DFT results

With HSE06 on r2SCAN+rVV10 geometries, we obtain for layered hexagonal (held flat) AlN with Sc on 16.7% of the cation sites, with the dopants confined to every second basal plane (stress-free, Al40Sc8N48 cell) (remark: this method missed its lab check) a calculated band gap (counting any defect levels) of 3.82 eV. Calculations on wurtzite Zn0.67Mg0.33O with Li on 4.17% of the cation sites and compensating vacancies on 2.08% of the O sites (stress-free, one quasi-random Zn30Mg16Li2O47 cell) with PBEsol (remark: not checked against measurements) yield an electromechanical coupling coefficient k_t² of 12.9 %.